formula & space group & case & functional & remark & result \\
\hline
Ga3AlP4 & P-43m, no. 215 & Er at the Al position (Er_Al), alloy with ordered site occupancies & r²SCAN with HSE06 band edges & - & sole stable charge state 0.00 e \\
Ni & Fm-3m, no. 225 & (7 -1 1) face, unreconstructed (100) vicinal & r²SCAN+rVV10 on rescaled PBEsol geometries & not checked against measurements & electron work function 4.8 eV \\
tetragonal (P42/nmc) HfO2 with Ho on 12.5% of the cation sites and compensating vacancies on 3.12% of the O sites & - & stress-free, one quasi-random Hf28Ho4O62 cell & HSE06 on r²SCAN+rVV10 geometries & the same calculation in r2SCAN+rVV10 missed its lab check; the tetragonal cell is distorted, and is tetragonal only on average & energy above the polar orthorhombic phase (Pca2_1) -7.4 meV per formula unit \\
reaction Ni(CH2CHCH2)(Cp)* → Ni(cyclo[CCHCHCHCH])(CH2CHCH2)* + H* on Ni-terminated δ-Ni2Si(100) (axes b < a < c) precovered with 1.9 CH2CHCH2 per nm² & - & periodic surface cell of 1.05 square nanometres & RPBE//rev-vdW-DF2 & the layer rearranges into a higher form than its reference, and a lower one may exist; an adsorbate's ring lies on the surface, and has nearly left its metal; the barrier may be too high, as the path starts above the reactants' lowest state; the reactant is unbound in this method, so this means little & activation energy from the adsorbed reactant 0.92 eV \\
clean AlN (10-10) facet & - & neutral Sb atom on N's site, 1.23 nm² simulation cell & r²SCAN+rVV10 & includes a rearrangement of the surface & ⟨d(Sb–host)⟩ for the bonds of Sb in the top atomic layer 2.81 Å; ⟨d(Sb–host)⟩ for Sb in atomic layer 2 2.76 Å; mean Sb–host bond length with Sb two atomic layers below the topmost layer 2.73 Å; mean Sb-host bond length, fourth atomic layer 2.65 Å \\
gaseous TeMeBr & - & name: bromo(methyl)tellurium & G0W0@ωB97X-D3(BJ)//ωB97X-D3(BJ) & not checked against measurements & ionization energy of occupied level 8, counted from the highest, degenerate levels grouped 23.2 eV; ionization energy of occupied level 9, counted from the highest, degenerate levels grouped 24.3 eV \\
unsupported 6-cation-layer (011) slab cleaved from ferroelectric o-HfO2 (Pca21) & - & polar axis along c, 1×2 supercell, 1 O²⁻ transferred from the negative to the positive surface per 74 Å² & r²SCAN+rVV10 & not checked against measurements; the bare film is only metastable & reaction energy per pair of charges placed on the surfaces, relative to the clean slab (negative if favourable) -2.285 eV; Δ(E_vac − E_VBM) relative to the bare film (bulk VBM, mean of the two faces) -0.04 eV \\
Be-Sn codoped zincblende AlN with 16.7% and 16.7% of the cations replaced, respectively & - & zero external stress, random alloy modelled by one Al32Be8Sn8N48 SQS & r²SCAN+rVV10 & not checked against measurements & energy relative to the wurtzite phase 8.8 meV per formula unit \\
amorphous In-Ga-Zn oxide (In:Ga:Zn = 3:2:1) & - & In atom (bonded to 5 O; 3.83 Å from the defect) at an O vacancy (charge 0; the missing O was bonded to 1 In, 2 Ga and 1 Zn; nearest metals In at 1.6 Å, Ga at 1.6 Å, Ga at 2.7 Å, Zn at 3.1 Å and Ga at 3.2 Å) & r2SCAN & not checked against measurements; a learned potential made the glass; the structure isn't a minimum in HSE06; with the core hole its sign may differ & In 1s XPS binding energy shift (initial-state approximation) referenced to the mean of all In sites in the defect-free film 0.56 eV; initial-state In 1s core-level binding energy shift relative to the same atom in the defect-free structure -0.28 eV \\
PtAl2 & Fm-3m, no. 225 & additional atom of carbon, in a Pt site, the original Pt pushed off it & PBEsol & not checked against measurements; a lower pair with a displaced host atom isn't counted & relative formation energy of C (most stable site = 0) under extreme Pt-rich conditions, at which a native defect forms at no energy cost 0.03 eV; relative formation energy of C (most stable site = 0) under extreme Al-rich conditions, at which a native defect forms at no energy cost 1.23 eV; ΔEf relative to the most stable C site (midpoint chemical potentials) 0.63 eV \\
InGaZnO4 (amorphous, low density, 5.24 g/cm³) & - & O atom (neighbours Ga at 1.89 Å (which has 4 O), In at 2.06 Å (4 O), In at 2.22 Å (6 O)), quenched sample no. 1, free of defects, convolved with a 1 eV broadening function, energies calibrated on the observed peak of ZnO & r²SCAN with half a core hole & not checked against measurements; a learned potential made the glass & oxygen K-edge photoabsorption cross section at peak 1 of 3 1.16 Mb; cross section at the 2nd of 3 maxima in the O K-edge NEXAFS 0.77 Mb; O K-edge absorption cross section at the 3rd of 3 peaks 0.88 Mb \\
180°-twisted MgCl2 bilayer with AbC AcB stacking & - & site letters run upward through the stack, cations lowercase and anions uppercase & r²SCAN+rVV10 & not checked against measurements & energy of the top of the valence band measured from the vacuum level on the upper side, at 0.21 of the distance from Γ to K -8.573 eV; fraction of the VBM probability density in layer 1 from the bottom 49 %; fraction of the VBM probability density in layer 2 from the bottom 51 % \\
non-polar orthorhombic (Pbcn) HfO2 with Ca on 3.12% of the cation sites and Ta on 6.25% of the cation sites & - & stress-free, one quasi-random Hf29Ta2CaO64 cell & HSE06 on r²SCAN+rVV10 geometries & not checked against measurements & energy of the highest filled state with respect to the polar Pca2_1 phase's, with the anions as the alignment reference -0.32 eV; conduction band edge relative to that of the polar Pca21 phase, with levels aligned at the anions 0.21 eV \\
β-Si3N4(0001) with 6.0 NH2/nm² and 6.0 NH/nm² & - & band of the symmetric N-H stretch of weakly hydrogen-bonded NH2 bonded to Hf and Si (one mode per cell) at the reacting site after the step N-H* + HfBr4 → N-HfBr3* + HBr, slab model with a cell area of 1.5 nm² & PBEsol & such values missed their lab check in r2SCAN+rVV10; the product may have lower forms & harmonic vibrational frequency 3299 cm-1 \\
m-ZrO2(-111), clean surface & - & ligand transfer O* + BF3 → O-BF2* + F*, which hands F to a top Zr atom (originally bonded to 6 O), in-plane supercell area: 1.33 nm2 & r²SCAN+rVV10 & the saddle covers only a later part of the step & F-Zr separation at the saddle point (bond formed in the reaction) 3.78 Å; B-O separation at the saddle point (bond formed in the reaction) 1.33 Å; boron-fluorine distance in the transition-state geometry, for the bond that breaks 2.30 Å; lower bound on the imaginary frequency of the first-order saddle point 27 cm-1 \\
cubic CdTe & - & interstitial Ag atom (Ag_i), best-case growth conditions for incorporation, μ_Ag = 0 eV with the elemental standard state as zero & r²SCAN+rVV10 with HSE06 band edges & a lower state may be missing; not checked against measurements & formation energy in the +1 charge state with the Fermi level at the valence band maximum -0.10 eV; formation energy with the Fermi level at midgap 0.69 eV \\